Relaxed structures from a DFT study of the gas-phase protolysis NiCl2 + PH3 → Ni(PH2)Cl + HCl

They can include metastable forms and fragments. Learned potentials proposed many of the starting structures.

A free molecule (1 Cl, 2 H, 1 Ni and 1 P atoms, triplet), relaxed in ωB97X-D3(BJ):
5
pbc="F F F"
Ni 0.179 -0.986 -0.647
Cl 1.466 -2.266 -1.727
P -0.72 0.576 0.516
H -0.262 0.78 1.831
H -0.664 1.896 0.028

A free molecule (1 Cl, 2 H, 1 Ni and 1 P atoms, singlet), relaxed in ωB97X-D3(BJ):
5
pbc="F F F"
Ni 0.843 -0.172 -0.908
Cl 1.666 0.738 -2.612
P -0.412 -0.37 0.779
H -1.81 -0.536 0.752
H -0.287 0.34 1.989

The reactants' complex (2 Cl, 3 H, 1 Ni and 1 P atoms, triplet), relaxed in ωB97X-D3(BJ):
7
pbc="F F F"
Ni -1.38 0.224 -0.535
Cl -1.909 2.168 0.137
Cl -1.53 -1.655 -1.532
P 0.754 -0.092 0.321
H 0.947 -1.253 1.09
H 1.347 0.873 1.155
H 1.77 -0.266 -0.637
